KLiNpBr6 (P-31c) / r²SCAN+rVV10 / sizes of spin moments (with spin-orbit coupling, Np) 2.82 μB
La2GdAuO6 (P-1) / DFT (r2SCAN) / sizes of spin moments (with spin-orbit coupling, Gd) 6.84 μB
Cs2OsI2Cl4 (I4/mmm) / r²SCAN+rVV10 / sizes of spin moments (with spin-orbit coupling, Os) 1.08 μB
Tl3U2NpSe6 (C2/m) / r²SCAN+rVV10 / sizes of spin moments (with spin-orbit coupling, U) 2.48 μB / sizes of spin moments (with spin-orbit coupling, Np) 3.63 μB / net spin moment (with spin-orbit coupling) 9.64 μB per formula unit